{"compound": "tetragonal CaMnAsBi", "space_group": "I-4m2, no. 119", "system": "point defect Ni_Mn, at a (001) biaxial strain of +3% (ordered structure's axes), site fraction 1/10", "method": "DFT-HSE06", "remark": "doubtful: the k-mesh, or the interpolation on it, may be too coarse", "net spin moment of the cell [μB]": 3}
{"compound": "WVS4", "space_group": "P-6m2", "system": "Ta substituting for W, 1 in 4", "method": "DFT-HSE06", "net spin moment of the cell [μB]": 3.941, "largest spin moment on one atom [μB]": 1.006}
{"compound": "orthorhombic tridymite (SiO2)", "space_group": "C2221, no. 20", "system": "point defect Al_Si, site fraction 1/12", "method": "DFT-r2SCAN", "net spin moment of the cell [μB]": 1, "largest spin moment on one atom [μB]": 0.143}
{"compound": "3R-CuLaO2", "system": "neutral point defect Cu_i, -1.5% biaxial strain in the (0001) plane of the ordered structure, 28-atom supercell", "method": "DFT-PBE", "net spin moment of the cell [μB]": 1, "largest spin moment on one atom [μB]": 0.098}
{"compound": "monoclinic ordered Mg0.4Zn0.6Te", "space_group": "Cm, no. 8", "system": "point defect Bi_Zn (site 3 of 3), site fraction 1/9", "method": "DFT-PBE", "remark": "doubtful", "net spin moment of the cell [μB]": 0.042, "largest spin moment on one atom [μB]": 0.015}
{"compound": "α-LiH2N", "system": "point defect C_N, C doping level: 25%", "method": "DFT-r2SCAN", "net spin moment of the cell [μB]": 1}
{"compound": "trigonal ordered Mg0.5Zn0.5O", "space_group": "P3m1, no. 156", "system": "point defect Ag_Zn, site fraction 1/9", "method": "DFT-PBE", "net spin moment of the cell [μB]": 0.998, "largest spin moment on one atom [μB]": 0.274}
{"compound": "monoclinic In5P2AsSb2", "space_group": "Cm, no. 8", "system": "neutral point defect V_In (next to 1 P and 3 Sb), supercell size: 30 atoms", "method": "HSE06+D3(BJ)-ATM", "remark": "doubtful", "net spin moment of the cell [μB]": 1, "largest spin moment on one atom [μB]": 0.185}
{"compound": "M'-TaYO4", "system": "point defect N_O (3-fold site), N doping level: 12.5%", "method": "DFT (LDA)", "net spin moment of the cell [μB]": 1, "largest spin moment on one atom [μB]": 0.638}
{"compound": "orthorhombic SnGeSi2O8", "space_group": "Cmm2, no. 35", "system": "neutral point defect V_Si (site 2 of 2), supercell size: 24 atoms", "method": "DFT-PBEsol", "remark": "doubtful: the moment doesn't fit the electron count, so bands are partly filled on this k-mesh", "net spin moment of the cell [μB]": 3.876, "largest spin moment on one atom [μB]": 0.473}
{"compound": "orthorhombic ordered Hf0.25Ti0.75O2", "space_group": "Immm, no. 71", "system": "point defect Bi_Ti (site 2 of 2), site fraction 1/9", "method": "DFT-PBEsol", "remark": "doubtful", "net spin moment of the cell [μB]": 0.332, "largest spin moment on one atom [μB]": 0.059}
{"compound": "orthorhombic ZrGeO4", "space_group": "F222, no. 22", "system": "point defect As_O (3-fold site), at a (110) biaxial strain of +1.5% (ordered structure's axes), site fraction 1/20", "method": "DFT-r2SCAN", "net spin moment of the cell [μB]": 1, "largest spin moment on one atom [μB]": 0.342}